Calculated properties

With LDA, we obtain for the (110) surface of Zr3ZnO [Cmcm] (6.5 Å film) a vacuum work function of 2.87 eV.
Calculations on a (110)-oriented surface of monoclinic Mo2 Si6 Ta1 [#12] (thickness t = 8.5 Å) with GGA-PBEsol yield a D(E) averaged from about 0.2 eV below to about 0.2 eV above EF of 0.445 states/eV per atom.
With HSE06, we obtain for β-CuCNS [#160] a calculated band gap Eg of 3.53 eV. In the lab, CuCNS (R3m) shows an optical gap of 3.6 eV (β, p-type, absorption edge at 345 nm, diffuse reflectance).
With PBEsol+DMFT, we obtain for Bi at the Cr position in 2H-chromium disulfide [#194] (1-in-8 replacement) a maximum PM-phase persistent d-shell moment of 0.907 μB and a max. instantaneous d moment of 2.177 μB.
Calculations on tetragonal Nb1 Ta4 Te4 [#87] with r²SCAN (remark: doubtful: it relaxed to a cell whose proportions differ from the given one's by over 8%) yield a polycrystalline shear wave velocity of 1.750 km/s and a ΘD (elastic) of 202.1 K.
With HSE06, we obtain for orthorhombic La4 N2 Sb1 [#63] a D(E) averaged from about 0.4 eV below to about 0.4 eV above EF of 0.462 states/eV per atom.
Calculations on As at the Te position (3-fold site) in orthorhombic Ag1 Ba1 Te3 Y1 [#63] (1-in-18 replacement) with HSE06 yield a calculated widest gap in the density of states around EF of 1.315 eV and a calculated energy of the lowest unoccupied state relative to the highest occupied state of 0.000 eV.
With HSE06, we obtain for orthorhombic tin(II) sulfide [#19] a calculated band gap Eg of 1.80 eV. When SnS (orthorhombic) is measured, the band gap is 1.09 eV (indirect, bulk).
Calculations on Si substituting for Ge in V6GeSb [Pm-3] (1 in 4) with LDA yield a D(E) averaged from about 0.4 eV below to about 0.4 eV above EF of 1.183 states/eV per atom.
With GGA-PBEsol, we obtain for Ti4Ta3MoC6 [P1] a ΔHf of -0.78 eV/atom.
Calculations on tetragonal Nb1 Si1 Y1 [#139] with PET-MAD-S 1.6 (machine-learned potential) yield an atomic volume of 20.7 A^3/atom.
Calculations on Pd2Ag7 [P-31m] with PET-OMat-S (machine-learned potential) yield a bulk modulus B0 of 101 GPa.
With HSE06, we obtain for a neutral O vacancy (6-fold site) in rhombohedral potassium metaborate [#167] (48 atoms/cell) an average outward breathing displacement of the defect's nearest neighbours of -0.046 Å and a maximum host-atom displacement Δr_max of 0.081 Å.
Calculations on a (010)-oriented surface of orthorhombic Co5 Ir1 Sc6 [#65] (thickness t = 13.1 Å) with r²SCAN+rVV10 (remark: doubtful: it includes the strain energy of another functional's geometry) yield an E_surf of 2.08 J m⁻².
Calculations on orthorhombic ordered CdS0.6Se0.4 [#71] with PET-MAD-S 1.6 (machine-learned potential) yield an atomic volume of 21.3 A^3/atom.
Calculations on a (10-10)-oriented surface of rhombohedral ordered Hg0.5Zn0.5O [#166] (thickness t = 5.5 Å) with HSE06 yield a calculated band gap Eg of 1.13 eV.
Calculations on Pd at the Ni position in tetragonal Ni1 Rh2 Ti1 [#123] (1-in-8 replacement) with LDA (remark: doubtful: it includes the strain energy of another functional's geometry) yield a substitution energy of -0.01 eV.
With GGA-PBEsol, we obtain for a (10-10)-oriented surface of hexagonal C1 Nb2 Ti1 [#194] (thickness t = 5.3 Å) a vacuum work function of 3.78 eV.
With r²SCAN, we obtain for tetragonal As4 Pd2 Sr1 [#139] an elastic stiffness c33 of 113.8 GPa, an elastic stiffness c44 of 9.13 GPa, a ν (Hill average) of 0.399, a polycrystalline longitudinal sound velocity of 4.026 km/s, a polycrystalline shear wave velocity of 1.653 km/s and a ΘD (elastic) of 195.5 K.
Calculations on orthorhombic Co2 Mg1 Sc1 [#63] with optB88-vdW (remark: doubtful: it includes the strain energy of another functional's geometry) yield a ΔHf of -0.17 eV/atom.
With PET-OMat-S (machine-learned potential), we obtain for monoclinic Al2 Cu2 Se3 Te1 [#5] a ΔHf of -0.54 eV/atom.
With r²SCAN+SOC, we obtain for Cd at the Ir position in tetragonal Ba2 Ir1 O4 [#139] (1-in-5 replacement) a D(E) averaged from about 0.4 eV below to about 0.4 eV above EF of 0.416 states/eV per atom.
Calculations on Hg at the Zn position in cubic Mn1 Ru1 V1 Zn1 [#216] (1-in-8 replacement) with BEEF-vdW (remark: doubtful) yield a D(E) averaged from about 0.4 eV below to about 0.4 eV above EF of 0.730 states/eV per atom, a spin polarisation in the vicinity of the Fermi level of -56.26 %, a total spin moment per cell of 15.79 μB and a largest atomic spin magnetic moment of 2.718 μB.
With GGA-PBEsol, we obtain for a (11-20)-oriented surface of rhombohedral Ac1 Cs1 S2 [#160] (thickness t = 6.6 Å) an E_surf of 0.63 J m⁻².